DFT results

- diamond cubic elemental silicon in Fd3̄m, substitutional nitrogen impurity: DFT-r2SCAN (remark: may be far off, from a poor partition) Bader charge of the N atom (defect charge 0) -2.21 e, Bader charge of the N atom (defect charge -1) -2.25 e